First-principles data

Q: What does r2SCAN+rVV10 give for Cu2ScSb2O4Se2 (I4/mmm)?
A: The reflectance (450 nm) is 30 %, the reflectance (550 nm) is 31 %, the reflectance (633 nm) is 29 % and the reflectance (650 nm) is 28 %.

Task: estimate the DFT-r2SCAN result for CaPtAs (P-6m2).
Answer: reflectance (450 nm) 30 %, reflectance (550 nm) 53 %, reflectance (633 nm) 54 % and reflectance (650 nm) 52 %